Crystal & System & Theory & Remark & 298 K reaction enthalpy [eV] \\
\hline
the reaction Cu(hfac)(vtms)(g) + 18/5 H2O(g) → Cu(s) + vtms(g) + 14/5 CO2(g) + 11/10 C2H2(g) + 6 HF(g) & hfac: hexafluoroacetylacetonate, vtms: vinyltrimethylsilane, SiC5H12 & ωB97M(2) with measured sublimation enthalpies & the same calculation in ωB97M-V missed its lab check & 0.34 \\
the reaction Ru(acac)2(CO)2(g) + 25/3 O3(g) → Ru(s) + 12 CO2(g) + 7 H2O(g) & acac: acetylacetonate & CCSD(T) with measured sublimation enthalpies & - & -67.87 \\
the reaction Ni(tmeda)Cl2(g) + chd(g) → Ni(s) + tmeda(g) + C6H6(g) + 2 HCl(g) & chd: 1,3-cyclohexadiene, tmeda: tetramethylethylenediamine & ωB97M(2) with measured sublimation enthalpies & the same calculation in ωB97M-V missed its lab check & 1.20 \\
reaction of WOF$_{4}$(g) with 2 H$_{2}$O(g) to give W(s), 3/2 O$_{2}$(g) and 4 HF(g) & - & CCSD(T) with measured sublimation enthalpies & - & 9.02 \\
the reaction Ti(CH3)2Cp2(g) + 16 SiH2I2(g) → TiSi2(s) + 2 SiI4(g) + 12 SiI2(g) + 12 CH4(g) & - & ωB97M-V with measured sublimation enthalpies and rev-vdW-DF2's formation energy of the solid & this method missed its lab check & 4.39 \\
reaction PtF$_{6}$(g) + 3/2 Si$_{2}$H$_{6}$(g) → Pt(s) + 3 SiF$_{2}$(g) + 9/2 H$_{2}$(g) & - & CCSD(T) with measured sublimation enthalpies & - & -15.02 \\
reaction NiCp2(g) + 3 SiH2I2(g) → NiSi2(s) + CpH(g) + 5/2 C2H4(g) + SiI2(g) + 2 I2(g) & - & ωB97M(2) with measured sublimation enthalpies and rev-vdW-DF2's formation energy of the solid & the same calculation in ωB97M-V missed its lab check & 3.17 \\
reaction Mo((CH3)3CN)2(N(CH3)2)2(g) + Si2H6(g) → MoSi2(s) + (CH3)3CNH2(g) + CH3C(CH2)CH3(g) + 2 CH3NCH2(g) + 7/2 H2(g) + 1/2 N2(g) & - & ωB97M(2) with measured sublimation enthalpies and rev-vdW-DF2's formation energy of the solid & the same calculation in ωB97M-V missed its lab check & -0.57 \\